DFT results

With r2SCAN+rVV10, we obtain for the (110) surface of cubic Cs3AlF6 in Fm-3m (13.0 Å film) a CBM depth below vacuum of 0.99 eV.